Q: What does DFT (LDA) give for Pb on the Ag site (site 3 of 3) in Ca2Ag4ZnAl3 intermetallic (space group P-4m2) (1 of 16 replaced)?
A: The near-Fermi-level density of states (DOS, window half-width ≈ 0.4 eV) is 0.481 states/eV per atom.

Q: What does PBEsol+DMFT give for TiTa2AlC2 (titanium tantalum aluminum carbide) (space group P6_3/mmc)?
A: The largest long-lived d-shell local moment in the paramagnetic state is 0.072 μB and the maximum instantaneous local moment of a d shell is 1.521 μB.

Task: estimate the DFT-PBEsol result for Hf2MoPd intermetallic (space group P4/mmm).
Answer: near-Fermi-level density of states (DOS, window half-width ≈ 0.2 eV) 0.650 states/eV per atom, ⟨vF⟩ 4.107 10⁵ m/s, Hill shear modulus 63.85 GPa, E_Hill 170.2 GPa, elastic stiffness constant C11 263.4 GPa and elastic stiffness constant C12 136.8 GPa

Task: estimate the DFT-PBEsol result for Ag2 Au2 Bi1 In2 Sb1 (space group Amm2).
Answer: near-Fermi-level density of states (DOS, window half-width ≈ 0.4 eV) 0.383 states/eV per atom

Q: What does DFT-r2SCAN give for As1 In1 Te1 Zn1(11-20) surface (space group R3m) (slab thickness = 6.4 Å)?
A: The calculated smallest direct gap is 1.056 eV.

Task: estimate the DFT-r2SCAN result for Mn on the Co site (site 1 of 7) in Ru5Co7 intermetallic (space group P3m1) (4.76% Mn doping).
Answer: near-Fermi-level density of states (DOS, window half-width ≈ 0.4 eV) 0.990 states/eV per atom, electron spin polarization in an energy window around EF -26.30 %, total magnetic moment per cell 37.73 μB and largest local magnetic moment (spin contribution) 3.499 μB

Task: estimate the DFT-HSE06 result for a neutral Sn-on-Pt antisite defect (site 3 of 4) in Pt9Sn2Bi intermetallic (space group P4/mmm) (24-atom simulation cell).
Answer: near-Fermi-level density of states (DOS, window half-width ≈ 0.4 eV) 0.478 states/eV per atom

Task: estimate the DFT-r2SCAN result for As substituting for Ge (next to 1 Ge, 3 Rh and 5 Y) in Y3RhGe3 (space group P-1) (1 in 12).
Answer: near-Fermi-level density of states (DOS, window half-width ≈ 0.4 eV) 0.499 states/eV per atom

Task: estimate the DFT-r2SCAN result for the (11-20) surface of ZrPtGe (zirconium platinum germanide) (space group P6_3mc) (slab thickness = 4.3 Å).
Answer: average nearest-neighbor distance 2.628 Å, vertical distance between the film's topmost and bottommost nuclei 2.766 Å and minimum nearest-neighbour distance 2.593 Å

Task: estimate the DFT-PBEsol result for MnNiV2O7 (manganese nickel vanadium oxide) (space group C2) (remark: not the ground state).
Answer: atomic volume 12 Å3/atom

Q: What does DFT-HSE06 give for Se on the S site in Cu3 Nb1 S2 Te2 (space group Cmm2) (1 of 8 replaced)?
A: The substitution energy is 0.2 eV.

Task: estimate the DFT-r2SCAN result for TiTa2NbC4 (titanium tantalum niobium carbide) (space group P4/mmm) (remark: doubtful).
Answer: near-Fermi-level density of states (DOS, window half-width ≈ 0.2 eV) 0.331 states/eV per atom

Q: What does PET-OMat-S+D3(BJ) (machine-learned potential) give for Mo3 S4 Se6 W2 (space group Cm)?
A: The Hill shear modulus is 35.16 GPa, the E_Hill is 87.09 GPa and the Poisson's ratio (Voigt–Reuss–Hill average) is 0.238.

Task: estimate the DFT-r2SCAN result for C on the N site (site 1 of 2) in YHf2N3 (yttrium hafnium nitride) (space group C2/m) (1 of 15 replaced).
Answer: substitution energy 1.5 eV

Task: estimate the DFT-r2SCAN result for the (10-11) surface of Ba4Zn2In intermetallic (space group R-3m) (slab thickness = 14.6 Å).
Answer: electron work function 2.3 eV

Q: What does vdW-DF3-opt1 give for a neutral Al-on-Si antisite defect (site 2 of 3) in Co3AlSi5 (cobalt aluminum silicide) (space group P-1) (36-atom simulation cell)?
A: The near-Fermi-level density of states (DOS, window half-width ≈ 0.4 eV) is 0.486 states/eV per atom.